Crystal & Symmetry & Theory & Lowest optical-branch frequency at the BZ center (negative for an imaginary mode) [cm-1] \\
\hline
ordered Hg$_{0.75}$Zn$_{0.25}$S$_{0.5}$Se$_{0.5}$ & No. 35 & DFT (LDA) & 19.86 \\